Computed values

GGA-PBEsol gives trigonal SrGeCO (P3m1, #156) (keeping the SrSnCO lattice) (remark: doubtful) a DOS near EF (about ±0.2 eV) of 0.056 states/eV per atom.

MS2 predicts that Hf2ZrNbN4 (Cmmm) (-4.5% uniaxial strain along [001]) has a DOS near EF (about ±0.2 eV) of 0.336 states/eV per atom.

LDA+SOC predicts that tetragonal Si3C (P-4m2, #115) has a DOS near EF (about ±0.2 eV) of 0.125 states/eV per atom.

revPBE predicts that orthorhombic YNbSi2 (Pmc2_1, #26) has a DOS near EF (about ±0.2 eV) of 0.286 states/eV per atom.

optB88-vdW predicts that rhombohedral Na2Ga2Se3Te (R3m, #160) has a DOS near EF (about ±0.2 eV) of 0.911 states/eV per atom.

DFT-LDA predicts that AuSn4 (Ccce) (+2.4% uniaxial strain along [001]) has a DOS near EF (about ±0.2 eV) of 0.444 states/eV per atom and a uniaxial stress σ (positive in tension) of 1.677 GPa.

GGA-PBE gives FePtNi2 (P2/m) a DOS near EF (about ±0.2 eV) of 1.090 states/eV per atom, a ⟨vF⟩ of 2.746 10⁵ m/s, a DOS spin polarization near EF of -67.07 % and a largest atomic spin magnetic moment of 2.877 μB.

GGA-PBE predicts that hexagonal AgBeSb (P6_3mc, #186) has a DOS near EF (about ±0.2 eV) of 0.102 states/eV per atom.

GGA-PBEsol gives Heusler Ni2MnSn (Fm-3m, #225) a DOS near EF (about ±0.2 eV) of 0.656 states/eV per atom, a ⟨vF⟩ of 4.452 10⁵ m/s, a DOS spin polarization near EF of -25.81 % and a largest atomic spin magnetic moment of 3.444 μB.

GGA-PBEsol predicts that LiIr2Tl (P63/mmc) (on the lattice of LiCo2Tl) has a DOS near EF (about ±0.2 eV) of 0.817 states/eV per atom.

GGA-PBE predicts that orthorhombic KLaPt2Sb2 (Pmm2, #25) (biaxially strained by -1.5% in the (001) plane, cell otherwise fixed) has a DOS near EF (about ±0.2 eV) of 0.548 states/eV per atom, an E_strained − E_unstrained of 5.206 meV atom⁻¹ and an average in-plane stress (tensile positive) of -2.113 GPa.

BLYP predicts that alpha-Ga (-4.5% (001) biaxial strain) has a DOS near EF (about ±0.2 eV) of 0.312 states/eV per atom, an E_strained − E_unstrained of 19.13 meV atom⁻¹ and an average in-plane stress (tensile positive) of -2.522 GPa.